DFT results

According to r2SCAN-D4//ωB97X-D3(BJ), gaseous NiOCl2 has an energy of the triplet relative to the quintet of 8.6 kJ/mol.